Simulation summary

Compound, Space group, Functional, Remark, Ratio of bulk to shear moduli (K/G), Speed of sound (longitudinal) [km/s], Sound velocity v_T (shear mode) [km/s], Debye-averaged speed of sound [km/s], Debye temperature T_D [K], Glass limit of κ_lat [W/(m·K)]
CRu6Zr2, "Fm-3m, cubic", DFT (r2SCAN), "metallic, and in good metals electrons carry most of the heat", 2.16, 6.35, 3.40, 3.80, 467, 1.3
Ir4Sc3Zn, "R-3m, rhombohedral", DFT (r2SCAN), "metallic, and in good metals electrons carry most of the heat", 2.38, 4.78, 2.48, 2.77, 329, 0.86
InMnTi2, "P4/mmm, tetragonal", DFT (r2SCAN), "metallic, and in good metals electrons carry most of the heat", 1.74, 4.92, 2.80, 3.12, 362, 0.89
IrLaPRhSn, "P4/nmm, tetragonal", DFT (r2SCAN), "metallic, and in good metals electrons carry most of the heat", 2.20, 4.88, 2.60, 2.90, 324, 0.79
Al3GaSr2Zn4, "P-4m2, tetragonal", DFT (r2SCAN), "metallic, and in good metals electrons carry most of the heat", 1.66, 4.71, 2.72, 3.02, 328, 0.75
Au4Ba2Ge3Si, "P-4m2, tetragonal", DFT (r2SCAN), "metallic, and in good metals electrons carry most of the heat", 2.24, 3.53, 1.87, 2.09, 220, 0.51
K3ErV2O8, P-3m1, DFT (r2SCAN), -, 1.83, 4.81, 2.71, 3.01, 355, 0.89
AgAlLa4, "P4/mmm, tetragonal", DFT (r2SCAN), "metallic, and in good metals electrons carry most of the heat", 1.75, 3.23, 1.84, 2.04, 193, 0.39
AlCdSSb, "R3m, rhombohedral", r2SCAN+rVV10, -, 2.36, 4.47, 2.33, 2.60, 258, 0.56
Ba3MgO8Si2, "P-3, trigonal", DFT (r2SCAN), -, 1.82, 5.80, 3.27, 3.63, 447, 1.2
BaNi4As3, P4/mmm, DFT (r2SCAN), "metallic, and in good metals electrons carry most of the heat", 2.68, 4.43, 2.21, 2.48, 285, 0.73
Zn2NI, Pnma, DFT (r2SCAN), -, 2.58, 4.12, 2.08, 2.33, 257, 0.63
B2SbTi5, "I4/mcm, tetragonal", DFT (r2SCAN), "metallic, and in good metals electrons carry most of the heat", 1.91, 6.63, 3.68, 4.10, 499, 1.3
Ca2Ir3AlSi4, P-4m2, DFT (r2SCAN), "metallic, and in good metals electrons carry most of the heat", 3.28, 5.05, 2.35, 2.65, 307, 0.82
BaNiRhSr, "R3m, rhombohedral", r2SCAN+rVV10, "metallic, and in good metals electrons carry most of the heat", 2.83, 2.67, 1.31, 1.47, 138, 0.29
CrO4Tm, "I4122, tetragonal", r2SCAN+U, -, 2.68, 6.01, 3.00, 3.36, 430, 1.2
Ge4HfTi, "Amm2, orthorhombic", DFT (r2SCAN), "metallic, and in good metals electrons carry most of the heat", 1.53, 5.11, 3.02, 3.35, 388, 0.94
F6FeIn, "R-3, rhombohedral", r2SCAN+U, -, 0.80, 3.78, 2.58, 2.82, 351, 0.87
BiSr, "P63/mmc, hexagonal", r2SCAN+rVV10, "metallic, and in good metals electrons carry most of the heat", 1.86, 3.02, 1.69, 1.88, 165, 0.31
Ag2BaMgZn2, "P-3m1, trigonal", DFT (r2SCAN), "metallic, and in good metals electrons carry most of the heat", 2.55, 3.52, 1.79, 2.00, 209, 0.48
beta-BiKP2Se6, -, r2SCAN+rVV10, -, 1.88, 2.75, 1.53, 1.71, 170, 0.36
B2Na3O6Sc, "P21/c, monoclinic", DFT (r2SCAN), -, 2.17, 6.69, 3.58, 4.00, 535, 1.6
Au3InMg2Y3, "Amm2, orthorhombic", DFT (r2SCAN), "metallic, and in good metals electrons carry most of the heat", 2.61, 3.86, 1.95, 2.18, 229, 0.54
YScPTe, R3m, DFT (r2SCAN), "metallic, and in good metals electrons carry most of the heat", 1.49, 5.45, 3.25, 3.59, 371, 0.80